First-principles data

compound & system & theory & remark & formation energy (charge 0) [eV] \\
\hline
one excess H2O in molecular or dissociated (2 OH) form in a-InGaZnO4 generated by melt quenching at 3 K/ps & at a site beside a void where it rests at charge 0 as two hydroxyls, with O bonded to In at 2.20 Å, In at 2.29 Å, In at 2.44 Å, and O bonded to Ga at 1.91 Å, Zn at 1.98 Å, Fermi level at the conduction band minimum, against water vapour & HSE06 (relaxed in HSE06) & a learned potential made the glass; not checked against measurements, and a related check on crystals missed; without dispersion; one site in one model & -0.95 \\